Computed values

At the HSE06 (partly with r²SCAN force constants) + T-matrix and Boltzmann transport level, As_i in 4H-silicon carbide (4H polytype, +5 charge state, defect concentration 1×10²⁰ cm⁻³, free-carrier scattering neglected, directionally averaged) (remark: the same calculation in r2SCAN missed its lab check on dopants that give free carriers; the defect's scattering is probably a little low; from a small supercell, whose images affect the defect strongly) shows a κ_ph at T = 200 K of 292 W/m·K, a κ_ph at T = 400 K of 129 W/m·K and a κ_ph at T = 600 K of 89.1 W/m·K.
According to HSE06 (partly with r²SCAN force constants) + T-matrix and Boltzmann transport, Co_In in ZB indium arsenide (q = -1, S = 3/2, without phonon–carrier scattering, n_def = 1×10²⁰ cm⁻³) (remark: the same calculation in r2SCAN missed its lab check on dopants that give free carriers; the defect's scattering is probably a little low; leaves out scattering by the defect's spin or reorientation) has a κ_ph at T = 200 K of 32.2 W/m·K, a κ_ph at T = 400 K of 16.0 W/m·K and a κ_ph at T = 600 K of 10.2 W/m·K.